First-principles data

An atomically thin sheet of Ge5SiP6 [Cm] (2 layers) was studied in HSE06@PBE, where its E_vac − E_VBM equals 5.21 eV.